DFT results

HSE06+BSE predicts that pyrochlore Lu₂Ti₂O₇ ((001) in-plane biaxial strain of +0.5%) has a BSE refractive index at 589 nm of 2.432.

HISS+SOC predicts that B3GaP4 (space group P3m1) (remark: doubtful) has a computed E_gap of 0.57 eV.

DFT-PBEsol gives CdBe₃S₃Se (space group Pmm2, #25) (remark: without LO-TO splitting) a top zone-centre optical mode of 610 cm-1.

HSE12 predicts that ZrRh2Li (space group P4/mmm) (+1.2% shear strain between [110] and [001]) has a D(E) averaged from about 0.2 eV below to about 0.2 eV above EF of 0.325 states/eV per atom, a mean Fermi velocity ⟨vF⟩ of 7.054 10⁵ m/s, an E(ε) − E(0) of 0.412 meV/atom and a tangential stress of 0.767 GPa.

DFT (LDA) predicts that 4H-SiC (space group P6₃mc, #186) (under +1.5% shear between [0001] and [11̄00]) has a softest optical mode frequency at q = 0 (negative if unstable) of 190.9 cm-1.

DFT (LDA) gives TiBiTe₂ (space group P6̄m2, #187) a cell volume per atom of 27.2 Å3/atom.

PET-OMAD-S (machine-learned potential) gives Ca₃SSe₂ (space group Immm, #71) a cell volume per atom of 24.2 Å3/atom.

DFT-r2SCAN gives NiTe₅ (space group P2/m, #10) a D(E) averaged from about 0.4 eV below to about 0.4 eV above EF of 0.434 states/eV per atom and a maximum zone-centre phonon frequency ω_max of the modelled cell of 210.4 cm-1.

PET-MAD-S 1.6 (machine-learned potential) predicts that GaAl₄BP₆ (space group Cm, #8) has a heat of formation of -0.53 eV per atom.

DFT-HSE06 predicts that Na2SrPbCl6 (space group R3) (+3.38% shear strain between [11-20] and [1-100]) has a computed smallest valence-to-conduction band gap at the same k-point of 5.373 eV.

DFT-PBEsol gives Ba2AlNbO6 (space group P4/mmm) (remark: doubtful) a reciprocal of the direction-averaged inverse hole effective mass of 1.385 m0.

DFT-HSE06 predicts that Au₂Zn₃ (space group R3̄m, #166) (using the Pd₂Zn₃ cell parameters) has a D(E) averaged from about 0.2 eV below to about 0.2 eV above EF of 0.200 states/eV per atom.